DFT results

Compound & Symmetry & System & Theory & Result \\
\hline
KO$_{3}$Cl phase II & R3m, #160 & - & r2SCAN & hole effective mass (harmonic mean over directions) 2.663 mₑ \\
AlB2-type VB2 & P6/mmm & +1.5% uniaxial strain along [11-20] & PBEsol & mean transverse strain ε$_{trans}$ -0.267 % \\